With optB88-vdW on rev-vdW-DF2 geometries, we obtain for an ordered monolayer of the amine C18H39N (R-NH2 → RNH2*, R = octadecyl) on uncoated wurtzite-phase ZnO (101̄0) (remark: this kind of calculation missed its lab check) a coverage Γ of lowest E per molecule (tested at 2.98, 3.98 and 4.47) of 2.98 molecules/nm².
Calculations on an ordered monolayer of the phosphonic acid C6H7O3P (R-PO(OH)2 → RPO3* + H2, R = phenyl) on pristine Rh(111) with r²SCAN+rVV10 on rev-vdW-DF2 geometries (remark: this kind of calculation missed its lab check) yield a coverage Γ of lowest E per molecule (tested at 3.22, 4.02 and 4.6) of 4.02 molecules/nm².
With rev-vdW-DF2, we obtain for an ordered monolayer of the alcohol C4H10O (R-OH → RO* + H*, R = butyl, H* on a surface anion) on clean GaN(101̄0) surface (remark: this kind of calculation missed its lab check) a coverage Γ of lowest E per molecule (tested at 2.43, 3.04 and 4.06) of 3.04 molecules/nm².
Calculations on an ordered monolayer of the amine C8H19N (R-NH2 → RNH2*, R = octyl) on bare MgO(100) with rev-vdW-DF2 (remark: this kind of calculation missed its lab check) yield a coverage Γ of lowest E per molecule (tested at 3.25, 3.79 and 4.55) of 4.55 molecules/nm².
Calculations on an ordered monolayer of the thiol C12H26S (R-SH → RS* + ½ H2, R = dodecyl) on pristine Al(111) with BEEF-vdW on rev-vdW-DF2 geometries (remark: this kind of calculation missed its lab check) yield a coverage Γ of lowest E per molecule (tested at 3.63, 4.15 and 4.84) of 3.63 molecules/nm².
Calculations on an ordered monolayer of the phosphonic acid C4H11O3P (R-PO(OH)2 → RPO3H* + ½ H2, R = butyl) on clean NiAl(110) surface with r²SCAN+rVV10 on rev-vdW-DF2 geometries (remark: this kind of calculation missed its lab check) yield a surface density that minimises the energy per molecule, of the two values 3.46 and 4.33 of 4.33 molecules/nm².
Calculations on an ordered monolayer of the alcohol C8H18O (R-OH → RO* + ½ H2, R = octyl) on clean TiN(100) surface with rev-vdW-DF2 (remark: this kind of calculation missed its lab check) yield a coverage Γ of lowest E per molecule (tested at 3.2, 3.74 and 4.48) of 3.74 molecules/nm².
Calculations on an ordered monolayer of the alkyne C12H5F17 (R-C≡CH → RCC* + ½ H2, R = 1H,1H,2H,2H-perfluorodecyl) on clean RuAl(110) surface with BEEF-vdW on rev-vdW-DF2 geometries (remark: this kind of calculation missed its lab check; r2SCAN+rVV10's magnetism here may be an artefact) yield a coverage Γ of lowest E per molecule (tested at 2.28, 2.66 and 3.19) of 2.66 molecules/nm².